ordered In₀.₅Ga₀.₅P₀.₅As₀.₅ (space group P3m1), neutral As antisite on the In site, simulation box of 36 atoms by DFT-LDA (remark: doubtful) → cell spin magnetic moment 0.242 μB, maximum spin magnetic moment on a single atom 0.075 μB
Co₂FeNi (space group P4/mmm) by DFT (PBE) → density of states within about 0.4 eV of the Fermi energy 0.959 states/eV per atom, spin polarisation of the electronic states near the Fermi level -52.90 %, VRH shear modulus G 92.92 GPa, E_VRH 241.0 GPa, frequency of the highest optical mode at Γ in the computed cell 277.0 1/cm, maximum spin magnetic moment on a single atom 2.696 μB